Computed values

At the r²SCAN0 level, Zr substituting for Gd in M-type GdTaO4 in C2/c (1 in 4) (remark: doubtful) shows a total magnetic moment per cell of 20.25 Bohr magnetons and a maximum atom-resolved spin moment of 6.804 Bohr magnetons.
At the LDA+U level, Cl substituting for F in SrMnF6 in R-3m (1 in 24) shows a total magnetic moment per cell of 12 Bohr magnetons and a maximum atom-resolved spin moment of 2.852 Bohr magnetons.
At the mBJ level, an iridium-on-silicon substitution in β-trisilicon tetranitride in No. 176 (substitution level 1/18) shows a total magnetic moment per cell of 1 Bohr magnetons and a maximum atom-resolved spin moment of 0.581 Bohr magnetons.
According to DFT (LDA), a neutral selenium-site vacancy (site 1 of 3) in ordered PbS₀.₃₇₅Se₀.₃₇₅Te₀.₂₅ in No. 6 (simulation box of 32 atoms) has a total magnetic moment per cell of 0.000 Bohr magnetons and a maximum atom-resolved spin moment of 0.000 Bohr magnetons.
According to DFT (PBEsol), a phosphorus-on-tellurium substitution (2-fold site) in gallium sesquitelluride in No. 109 (substitution level 1/18) (remark: doubtful: the moment doesn't fit the electron count, so bands are partly filled on this k-mesh) has a total magnetic moment per cell of 0.663 Bohr magnetons and a maximum atom-resolved spin moment of 0.254 Bohr magnetons.
At the r²SCAN+D3(BJ)-ATM level, a phosphorus-on-oxygen substitution (site 4 of 6) in aluminum orthoniobate in No. 3 (substitution level 1/24) shows a total magnetic moment per cell of 1 Bohr magnetons.
At the OFR2 level, a neutral F vacancy in NiRhF6 in R-3 (32-atom cell) shows a total magnetic moment per cell of 11 Bohr magnetons and a maximum atom-resolved spin moment of 1.739 Bohr magnetons.
According to r²SCAN+D3(BJ)-ATM, V substituting for Sn in SrAg2SnS3Se in P1 (1 in 4) has a total magnetic moment per cell of 1.074 Bohr magnetons and a maximum atom-resolved spin moment of 1.182 Bohr magnetons.
According to WC, a strontium-on-barium substitution in Ba1 Ni1 O4 Pd1 in No. 74 (substitution level 1/4) has a total magnetic moment per cell of 7.988 Bohr magnetons and a maximum atom-resolved spin moment of 1.467 Bohr magnetons.
At the vdW-DF2 level, a silicon-on-nitrogen substitution (next to 2 C) in FeC₆N₆H₈O₂ in No. 12 (substitution level 1/12) shows a total magnetic moment per cell of 9 Bohr magnetons and a maximum atom-resolved spin moment of 3.687 Bohr magnetons.
At the DFT (r2SCAN) level, a neutral Cr-on-Mn antisite in MnCr2Se4 in Fd-3m (28-atom cell) shows a total magnetic moment per cell of 43 Bohr magnetons and a maximum atom-resolved spin moment of 4.322 Bohr magnetons.
At the optPBE-vdW level, neutral interstitial hydrogen in Cl6 Ge1 K2 in No. 87 (simulation box of 36 atoms) (remark: doubtful: the moment doesn't fit the electron count, so bands are partly filled on this k-mesh) shows a total magnetic moment per cell of 0.752 Bohr magnetons and a maximum atom-resolved spin moment of 0.203 Bohr magnetons.
At the PBEsol+SOC level, a platinum-on-aluminum substitution (site 4 of 4) in kyanite (Al₂SiO₅) in No. 2 (substitution level 1/8) shows a total magnetic moment per cell of 0.985 Bohr magnetons, a maximum atom-resolved spin moment of 0.597 Bohr magnetons and a largest magnitude of the atomic orbital moment μL of 0.241 Bohr magnetons.
According to MS1, a cadmium-on-sodium substitution (site 1 of 2) in sodium tetrathiotantalate in No. 121 (substitution level 1/15) has a total magnetic moment per cell of 1 Bohr magnetons and a maximum atom-resolved spin moment of 0.142 Bohr magnetons.
According to DFT (r2SCAN), an arsenic-on-magnesium substitution (4-fold site) in low-pressure magnesium boronitride (substitution level 1/18) (remark: doubtful: the moment doesn't fit the electron count, so bands are partly filled on this k-mesh) has a total magnetic moment per cell of 0.875 Bohr magnetons and a maximum atom-resolved spin moment of 0.157 Bohr magnetons.
At the r²SCAN+rVV10 level, Zr substituting for V in CsVN2 in Fd-3m (1 in 8) (remark: doubtful) shows a total magnetic moment per cell of 0.185 Bohr magnetons and a maximum atom-resolved spin moment of 0.014 Bohr magnetons.
At the DFT (r2SCAN) level, a neutral arsenic-site vacancy (site 6 of 8) in ordered Ga₀.₂₅Al₀.₇₅As in No. 160 (simulation box of 48 atoms) (remark: doubtful) shows a total magnetic moment per cell of 1 Bohr magnetons and a maximum atom-resolved spin moment of 0.125 Bohr magnetons.
According to vdW-DF, a cadmium-on-lithium substitution in Ca1 Li1 Sb1 in No. 62 (substitution level 1/8) (remark: doubtful) has a total magnetic moment per cell of 0.214 Bohr magnetons and a maximum atom-resolved spin moment of 0.033 Bohr magnetons.
According to DFT (r2SCAN), neutral indium on the germanium site in Cd1 Ge1 In2 O6 in No. 146 (simulation box of 40 atoms) has a total magnetic moment per cell of 1 Bohr magnetons and a maximum atom-resolved spin moment of 0.090 Bohr magnetons.
At the DFT (LDA) level, a neutral Al vacancy in Na3AlAs2 in Ibam (48-atom cell) (remark: doubtful: the moment doesn't fit the electron count, so bands are partly filled on this k-mesh) shows a total magnetic moment per cell of 1.587 Bohr magnetons and a maximum atom-resolved spin moment of 0.135 Bohr magnetons.
At the DFT (r2SCAN) level, a manganese-on-chromium substitution in Cr1 In2 O6 Sc1 in No. 146 (substitution level 1/4) shows a total magnetic moment per cell of 13 Bohr magnetons and a maximum atom-resolved spin moment of 3.476 Bohr magnetons.
According to DFT (PBEsol), a neutral nitrogen-site vacancy (next to 3 Al) in Al2 Ga1 N4 Y1 in No. 6 (simulation box of 32 atoms) has a total magnetic moment per cell of 1 Bohr magnetons and a maximum atom-resolved spin moment of 0.066 Bohr magnetons.
According to DFT (PBEsol), a nitrogen-on-carbon substitution in C2 Si1 Ti1 in No. 115 (substitution level 1/16) (remark: doubtful) has a total magnetic moment per cell of 0.000 Bohr magnetons and a maximum atom-resolved spin moment of 0.000 Bohr magnetons.
According to DFT (r2SCAN), a neutral oxygen-site vacancy (next to 3 Fe and 1 Zr) in Fe2 O5 Zr1 in No. 63 (simulation box of 48 atoms) (remark: doubtful: the moment doesn't fit the electron count, so bands are partly filled on this k-mesh) has a total magnetic moment per cell of 1.753 Bohr magnetons and a maximum atom-resolved spin moment of 3.984 Bohr magnetons.
According to SOGGA, Rh substituting for Co in CoPt3 in Pm-3m (1 in 8) (remark: doubtful) has a total magnetic moment per cell of 20.57 Bohr magnetons.
At the PBE0 level, a magnesium-on-niobium substitution in Ba3 Nb2 O9 Sr1 in No. 164 (substitution level 1/4) shows a total magnetic moment per cell of 3 Bohr magnetons and a maximum atom-resolved spin moment of 0.851 Bohr magnetons.
According to r²SCAN+D3(BJ), a gallium-on-zinc substitution (site 2 of 4) in ordered ZnS₀.₇₅Se₀.₂₅ in No. 26 (substitution level 1/16) (remark: doubtful: the moment doesn't fit the electron count, so bands are partly filled on this k-mesh) has a total magnetic moment per cell of 0.766 Bohr magnetons and a maximum atom-resolved spin moment of 0.211 Bohr magnetons.
At the DFT (r2SCAN) level, a neutral S vacancy (next to 1 Ti and 2 Zr) in a sheet of Zr2TiS6 (27-atom cell) shows a total magnetic moment per cell of 2 Bohr magnetons and a maximum atom-resolved spin moment of 0.406 Bohr magnetons.
According to r²SCAN+rVV10, an indium-on-tin substitution in thallium trichlorostannate in No. 148 (substitution level 1/6) has a total magnetic moment per cell of 1 Bohr magnetons and a maximum atom-resolved spin moment of 0.404 Bohr magnetons.
According to DFT (PBEsol), an antimony-on-selenium substitution (site 4 of 6) in a sheet of ordered Hf₀.₈Zr₀.₂S₀.₈Se₁.₂ (Sb doping level: 16.7%) (remark: doubtful) has a total magnetic moment per cell of 0.285 Bohr magnetons and a maximum atom-resolved spin moment of 0.111 Bohr magnetons.
According to r²SCAN+rVV10, a neutral cesium-site vacancy (10-fold site) in Cs3 H5 Pd1 in No. 127 (simulation box of 36 atoms) (remark: doubtful) has a total magnetic moment per cell of 1 Bohr magnetons.
According to DFT (r2SCAN), a titanium-on-scandium substitution in F4 In1 Sc1 in No. 2 (substitution level 1/6) has a total magnetic moment per cell of 1 Bohr magnetons and a maximum atom-resolved spin moment of 0.760 Bohr magnetons.